Calculated properties

| Crystal | Symmetry | System | Theory | DOS near E_F (about ±0.2 eV) [states/eV per atom] |
|---|---|---|---|---|
| K₂AlF₆ | P-3m1, trigonal | at 20 GPa | DFT (PBEsol) | 1.154 |